Simulation summary

Calculations on electron-impact ion-pair formation from gas-phase LaBr$_2$ giving LaBr⁺ and Br⁻ with r²SCAN-D4//ωB97X-D3(BJ) (remark: not checked against measurements) yield a thermodynamic energy threshold E$_{thr}$ at 0 K of 6.98 eV.
Calculations on the gas-phase electron-impact dissociative ionization SiOF + e⁻ → O⁺ + SiF + 2e⁻ with ωB97M-V//ωB97X-D3(BJ) (remark: not checked against measurements) yield a thermodynamic energy threshold E$_{thr}$ at 0 K of 19.38 eV.
With B2GP-PLYP-D3(BJ)//ωB97X-D3(BJ), we obtain for the dissociative attachment process e + BClBr$_2$ → Br⁻ + BClBr in the gas phase (remark: not checked against measurements) a thermodynamic energy threshold E$_{thr}$ at 0 K of 0.97 eV.
With CCSD(T)//ωB97X-D3(BJ), we obtain for dissociative ionization of gaseous AlH$_2$(NH$_2$) by electron impact to give AlH$_2$ + NH$_2$⁺ + 2 e⁻ (remark: not checked against measurements) a thermodynamic energy threshold E$_{thr}$ at 0 K of 15.80 eV.
With B2GP-PLYP-D3(BJ)//ωB97X-D3(BJ), we obtain for dissociative ionization of gaseous Ga(SiH$_3$)$_3$ by electron impact to give Ga(SiH$_3$)$_2$ + SiH$_3$⁺ + 2 e⁻ (remark: not checked against measurements) a thermodynamic energy threshold E$_{thr}$ at 0 K of 10.83 eV.
With PBE0-D3(BJ)//ωB97X-D3(BJ), we obtain for the gas-phase ion-pair formation e⁻ + (CH2SiH2)3 → C3H11Si3⁺ (SMILES [CH]1[SiH2]C[SiH2]C[SiH2]1) (rearranged) + H⁻ + e⁻ (parent molecule: 1,3,5-trisilacyclohexane) (remark: not checked against measurements) a thermodynamic energy threshold E$_{thr}$ at 0 K of 9.26 eV.
With ωB97M-V//ωB97X-D3(BJ), we obtain for the gas-phase dissociative electron attachment e⁻ + MoCp(allyl)(CO)2 → MoCp(CO)2 + allyl⁻ (remark: not checked against measurements) a thermodynamic energy threshold E$_{thr}$ at 0 K of 2.88 eV.
With B2GP-PLYP-D3(BJ)//ωB97X-D3(BJ), we obtain for the gas-phase ion-pair formation e⁻ + MoO2MeCl → MoO2Cl⁻ + CH3⁺ + e⁻ (remark: not checked against measurements; a ground state's spin is unsure) a thermodynamic energy threshold E$_{thr}$ at 0 K of 10.54 eV.
Calculations on electron-impact ion-pair formation from gas-phase WF(OH) giving W(OH)⁺ and F⁻ with ωB97M-V//ωB97X-D3(BJ) (remark: not checked against measurements; a ground state's spin is unsure) yield a thermodynamic energy threshold E$_{thr}$ at 0 K of 10.56 eV.
Calculations on the gas-phase dissociative ionization e⁻ + FeBr(CO)4 → Fe(CO)4 + Br⁺ + 2 e⁻ with ωB97M-V//ωB97X-D3(BJ) (remark: not checked against measurements; a ground state's spin is unsure) yield a thermodynamic energy threshold E$_{thr}$ at 0 K of 14.40 eV.
Calculations on the gas-phase ion-pair formation e⁻ + TiCl4(OH2) → TiCl3(OH2)⁺ + Cl⁻ + e⁻ with ωB97M-V//ωB97X-D3(BJ) (remark: not checked against measurements) yield a thermodynamic energy threshold E$_{thr}$ at 0 K of 7.23 eV.
Calculations on the gas-phase dissociative electron attachment e⁻ + BMe(NH2) → BMe + NH2⁻ with ωB97M-V//ωB97X-D3(BJ) (remark: not checked against measurements) yield a thermodynamic energy threshold E$_{thr}$ at 0 K of 3.82 eV.
Calculations on the gas-phase ion-pair formation e⁻ + CHCl2I → CHClI⁺ + Cl⁻ + e⁻ with CCSD(T)//ωB97X-D3(BJ) (remark: not checked against measurements) yield a thermodynamic energy threshold E$_{thr}$ at 0 K of 7.56 eV.
With B2GP-PLYP-D3(BJ)//ωB97X-D3(BJ), we obtain for the gas-phase dissociative ionization e⁻ + Ru(OH) → Ru⁺ + OH + 2 e⁻ (remark: not checked against measurements; an atom's spin-orbit lowering may be too small) a thermodynamic energy threshold E$_{thr}$ at 0 K of 10.41 eV.
With B2GP-PLYP-D3(BJ)//ωB97X-D3(BJ), we obtain for the gas-phase dissociative ionization e⁻ + Mn2(CO)10 → Mn(CO)5⁺ + Mn(CO)5 + 2 e⁻ (remark: this method's mean absolute error is over its lab check's limit; the double hybrid and the other functionals disagree) a thermodynamic energy threshold E$_{thr}$ at 0 K of 10.54 eV.
Calculations on the gas-phase electron–WF$_4$ collision process yielding the WF$_3$⁺ fragment ion, a neutral F atom and 2 free electrons with B2GP-PLYP-D3(BJ)//ωB97X-D3(BJ) (remark: not checked against measurements; a ground state's spin is unsure) yield a thermodynamic energy threshold E$_{thr}$ at 0 K of 13.90 eV.
With r²SCAN-D4//ωB97X-D3(BJ), we obtain for the gas-phase electron-impact dissociative ionization SnCl$_3$(O$_2$CH) + e⁻ → Cl⁺ + SnCl$_2$(O$_2$CH) + 2e⁻ (remark: not checked against measurements) a thermodynamic energy threshold E$_{thr}$ at 0 K of 16.43 eV.
With B2GP-PLYP-D3(BJ)//ωB97X-D3(BJ), we obtain for the gas-phase dissociative electron attachment e⁻ + TiCl3(StBu) → TiCl3⁻ + StBu (remark: not checked against measurements) a thermodynamic energy threshold E$_{thr}$ at 0 K of 1.06 eV.
Calculations on the gas-phase dissociative electron attachment e⁻ + Ge(tBu)Cl3 → GeCl3 + tBu⁻ with ωB97M-V//ωB97X-D3(BJ) (remark: not checked against measurements) yield a thermodynamic energy threshold E$_{thr}$ at 0 K of 3.26 eV.
Calculations on the Si(NH$_2$)$_2$⁺ + NH$_2$⁻ channel in the electron-impact ion-pair dissociation of gas-phase Si(NH$_2$)$_3$ with PBE0-D3(BJ)//ωB97X-D3(BJ) (remark: not checked against measurements) yield a thermodynamic energy threshold E$_{thr}$ at 0 K of 10.02 eV.
Calculations on FeCl(CO)⁻ formation by electron attachment to gas-phase FeCl$_2$(CO) with loss of a neutral chlorine atom with CCSD(T)//ωB97X-D3(BJ) (remark: not checked against measurements) yield a thermodynamic energy threshold E$_{thr}$ at 0 K of 1.98 eV.
With r²SCAN-D4//ωB97X-D3(BJ), we obtain for the gas-phase ion-pair formation e⁻ + Mg(vinyl)Cl → MgCl⁻ + C2H3⁺ + e⁻ (remark: not checked against measurements) a thermodynamic energy threshold E$_{thr}$ at 0 K of 10.11 eV.
With ωB97M-V//ωB97X-D3(BJ), we obtain for the gas-phase ion-pair formation e⁻ + AlMe2(SH) → AlMe2⁺ + SH⁻ + e⁻ (remark: not checked against measurements) a thermodynamic energy threshold E$_{thr}$ at 0 K of 8.01 eV.
Calculations on the gas-phase dissociative electron attachment e⁻ + PdCp(NH2) → PdCp⁻ (rearranged) + NH2 with B2GP-PLYP-D3(BJ)//ωB97X-D3(BJ) (remark: not checked against measurements) yield a thermodynamic energy threshold E$_{thr}$ at 0 K of 0.93 eV.